{"compound": "ordered AlSb0.25P0.75", "space_group": "P-43m", "method": "DFT-PBEsol", "incompressibility [GPa]": 76}
{"compound": "ordered LaCu2As0.5P1.5", "space_group": "Amm2", "method": "MACE-MPA-0 (machine-learned potential)", "polycrystalline transverse sound velocity [km/s]": 2.349, "Debye temperature derived from elastic moduli [K]": 301.8}